Computed values

Task: estimate the PBEsol result for LuZrTi2P2 [I4mm, #107] (-1.5% biaxial strain in the (001) plane) (remark: without LO-TO splitting).
Answer: top zone-centre optical mode 369 cm⁻¹

Task: estimate the vdW-DF result for Pb3SnS4 [P4/mmm] (remark: without LO-TO splitting).
Answer: top zone-centre optical mode 210 cm⁻¹

Q: What does r2SCAN give for AgGaTe2 [I-42d] (+1.5% biaxial strain in the (110) plane) (remark: without LO-TO splitting)?
A: The top zone-centre optical mode is 197 cm⁻¹.

Q: What does PBEsol give for CsKTe [P4/nmm] (remark: without LO-TO splitting)?
A: The top zone-centre optical mode is 134 cm⁻¹.

Task: estimate the PET-MAD-S 1.6 (machine-learned potential) result for BaYPt2 [Amm2] (remark: without LO-TO splitting).
Answer: top zone-centre optical mode 141 cm⁻¹

Task: estimate the r2SCAN+D3(BJ)-ATM result for CsRbLi2Se2 [P4mm, #99] (remark: without LO-TO splitting).
Answer: top zone-centre optical mode 359 cm⁻¹

Task: estimate the HSE06 result for V4Mo [R-3m, #166] (at 4 GPa) (remark: doubtful: the k-mesh, or the interpolation on it, may be too coarse; without LO-TO splitting).
Answer: top zone-centre optical mode 275 cm⁻¹

Q: What does HSE06 give for LiNiBr4 [I-4, #82] (remark: not the ground state; without LO-TO splitting)?
A: The top zone-centre optical mode is 294 cm⁻¹.

Task: estimate the PET-OMAD-S (machine-learned potential) result for Pb3CdTe4 [C2/m, #12] (remark: without LO-TO splitting).
Answer: top zone-centre optical mode 111 cm⁻¹

Task: estimate the PBEsol result for Cu2ZnSiS4 [Pmn21, #31] (at 10 GPa) (remark: without LO-TO splitting).
Answer: top zone-centre optical mode 568 cm⁻¹

Task: estimate the PET-MAD-S 1.6 (machine-learned potential) result for Sn2C9Si [P3m1, #156] (remark: without LO-TO splitting).
Answer: top zone-centre optical mode 1792 cm⁻¹

Task: estimate the r2SCAN result for RbTlBa2Cl6 [R3, #146] (remark: without LO-TO splitting).
Answer: top zone-centre optical mode 210 cm⁻¹

Task: estimate the PET-OMAD-S (machine-learned potential) result for HfHgTe2 [R-3m, #166] (remark: without LO-TO splitting).
Answer: top zone-centre optical mode 189 cm⁻¹

Q: What does r2SCAN give for Na2LaTlI6 [R3, #146] (at 2 GPa) (remark: without LO-TO splitting)?
A: The top zone-centre optical mode is 173 cm⁻¹.

Q: What does r2SCAN give for Sc3CoAl3Ge2 [P-62m, #189] (+1.5% biaxial strain in the (10-10) plane) (remark: without LO-TO splitting)?
A: The top zone-centre optical mode is 385 cm⁻¹.

Task: estimate the optPBE-vdW result for MgScPtRh [F-43m, #216] (remark: without LO-TO splitting).
Answer: top zone-centre optical mode 287 cm⁻¹